We ran LAK on r2SCAN geometries on a Ga atom (bonded to 4 O; 3.38 Å from the defect) at interstitial H (charge -1; as H on metal; nearest metals Zn at 1.6 Å, In at 2.2 Å, Zn at 2.6 Å, Ga at 2.7 Å and Ga at 3.1 Å) in amorphous phase of In-Ga-Zn-O with 1:3:6 cation stoichiometry (remark: such values missed their lab check; a learned potential made the glass; usually not the lowest form at this charge; includes a lasting rearrangement of the glass; the sign means little, as η is near 1) and found that its quadrupole coupling C_Q of ⁷¹Ga is -14.2 MHz.
When a Ga atom (bonded to 4 O; to 5 O without the defect; 3.92 Å from the defect) at an O vacancy with one H 6.8 Å away (charge +1; as H on metal; the missing O was bonded to 2 In, 1 Ga and 1 Zn; the metals nearest to the vacant site are Zn at 1.9 Å, In at 1.9 Å, Ga at 2.3 Å, In at 2.5 Å and In at 3.4 Å) in amorphous phase of In-Ga-Zn-O with 3:2:1 cation stoichiometry is calculated with DFT-r2SCAN (remark: such values missed their lab check; a learned potential made the glass; includes a lasting rearrangement of the glass), the quadrupole coupling C_Q of ⁷¹Ga is -10.4 MHz and the field-gradient asymmetry η is 0.76.
We ran DFT-r2SCAN on a Ga atom (bonded to 5 O at 1.86 to 2.15 Å) in a-Ga2O3 (quenched sample no. 6, free of defects) (remark: such values missed their lab check; a learned potential made the glass) and found that its quadrupole coupling C_Q of ⁷¹Ga is -20.7 MHz and its field-gradient asymmetry η is 0.27.
When a Ga atom (bonded to 5 O; 3.74 Å from the defect) at an O vacancy (charge +2; the missing O was bonded to 1 In and 2 Ga; nearest metals Ga at 1.7 Å, Ga at 2.3 Å, In at 2.5 Å, Ga at 3.0 Å and Ga at 3.2 Å) in amorphous In-Ga oxide (In:Ga = 1:5) is calculated with LAK on r2SCAN geometries (remark: such values missed their lab check; a learned potential made the glass), the quadrupole coupling C_Q of ⁷¹Ga is 15.8 MHz.
When a Ga atom (with a share of the trapped electrons; neighbours O at 1.84, 1.91 and 2.04 Å; nearest metal Zn at 2.41 Å; 4.08 Å from the defect) at interstitial H (charge -1; as a hydroxyl; nearest metals Zn at 2.2 Å, Ga at 2.5 Å, Zn at 2.5 Å, Zn at 2.7 Å and Ga at 3.0 Å) in amorphous Ga-Zn mixed oxide with a molar Ga-to-Zn ratio of 1:1 is calculated with DFT-r2SCAN (remark: such values missed their lab check; a learned potential made the glass; metals trap two of the electrons), the quadrupole coupling C_Q of ⁷¹Ga is -26.2 MHz and the field-gradient asymmetry η is 0.88.
When a Ga atom (bonded to 4 O; 2.50 Å from the defect) at interstitial H (charge -1; as a hydroxyl; nearest metals Ga at 2.5 Å, Ga at 2.6 Å, In at 2.9 Å, In at 3.1 Å and Ga at 3.3 Å) in amorphous In-Ga mixed oxide with a molar In-to-Ga ratio of 1:2 is calculated with HSE06 on r2SCAN geometries (remark: such values missed their lab check; a learned potential made the glass; it may ionize in a larger cell; metals trap two of the electrons, and in HSE06 such forms are almost never as stable as charge +1), the quadrupole coupling C_Q of ⁷¹Ga is 20.2 MHz.
We ran DFT-r2SCAN on a Ga atom (bonded to 4 O; 3.64 Å from the defect) at an O vacancy holding two H (charge +2; as one H on metal and a hydroxyl; the missing O was bonded to 2 Ga and 1 Zn; nearest metals Ga at 1.6 Å, Zn at 2.7 Å, Ga at 2.8 Å, Ga at 2.8 Å and Ga at 3.1 Å) in amorphous phase of In-Ga-Zn-O with 1:2:1 cation stoichiometry (remark: such values missed their lab check; a learned potential made the glass; the sign means little, as η is near 1) and found that its quadrupole coupling C_Q of ⁷¹Ga is -18.8 MHz and its field-gradient asymmetry η is 0.92.
We ran DFT-r2SCAN on a Ga atom (bonded to 4 O; to 5 O without the defect; 3.90 Å from the defect) at an O vacancy with one H 2.1 Å away (charge -1; as H on metal; the missing O was bonded to 3 Ga; the metals nearest to the vacant site are Ga at 1.5 Å, Ga at 1.6 Å, Ga at 2.1 Å, Ga at 3.2 Å and Zn at 3.3 Å) in amorphous Ga-Zn mixed oxide with a molar Ga-to-Zn ratio of 5:1 (remark: such values missed their lab check; a learned potential made the glass; metals trap two of the electrons; the sign means little, as η is near 1) and found that its quadrupole coupling C_Q of ⁷¹Ga is -18.4 MHz and its field-gradient asymmetry η is 0.95.
We ran DFT-r2SCAN on a Ga atom (bonded to 4 O at 1.82 to 1.89 Å) in amorphous In-Ga mixed oxide with a molar In-to-Ga ratio of 2:1 (quenched sample no. 7, free of defects) (remark: such values missed their lab check; a learned potential made the glass) and found that its quadrupole coupling C_Q of ⁷¹Ga is 14.3 MHz and its field-gradient asymmetry η is 0.86.
We ran DFT-r2SCAN on a Ga atom (bonded to 4 O; 3.77 Å from the defect) at an O vacancy (charge 0; the missing O was bonded to 2 Ga and 1 Zn; nearest metals Ga at 1.5 Å, Ga at 1.6 Å, Zn at 1.9 Å, Ga at 3.5 Å and Zn at 3.5 Å) in amorphous phase of In-Ga-Zn-O with 1:3:2 cation stoichiometry (remark: such values missed their lab check; a learned potential made the glass) and found that its quadrupole coupling C_Q of ⁷¹Ga is -11.4 MHz and its field-gradient asymmetry η is 0.77.
When a Ga atom (bonded to 4 O at 1.81 to 1.88 Å) in amorphous In-Ga-Zn oxide (In:Ga:Zn = 5:1:6) (defect-free, quenched sample 6) is calculated with HSE06 on r2SCAN geometries (remark: such values missed their lab check; a learned potential made the glass), the quadrupole coupling C_Q of ⁷¹Ga is 11.2 MHz.
We ran DFT-r2SCAN on a Ga atom (bonded to 4 O; to 5 O without the defect; 3.23 Å from the defect) at interstitial H (charge -1; as H on metal; nearest metals Ga at 1.7 Å, Zn at 1.9 Å, Ga at 2.5 Å, Ga at 2.6 Å and Ga at 3.2 Å) in amorphous phase of In-Ga-Zn-O with 1:4:1 cation stoichiometry (remark: such values missed their lab check; a learned potential made the glass; usually not the lowest form at this charge) and found that its quadrupole coupling C_Q of ⁷¹Ga is 15.3 MHz and its field-gradient asymmetry η is 0.23.